First-principles data

| Crystal | Method | Remark | Thermochemical reaction threshold ΔE(0 K) [eV] |
|---|---|---|---|
| loss of O⁻ from WO2(NH2)2 on gas-phase electron attachment to leave neutral WO(NH2)2 | r2SCAN-D4//ωB97X-D3(BJ) | not checked against measurements | 6.02 |